Simulation summary

According to HSE06, Ca2MgO2Br2 in I4/mmm, no. 139 has a calculated smallest direct band-gap energy Eg,dir of 5.82 eV and a calculated energy gap including spin-orbit interaction of 5.53 eV.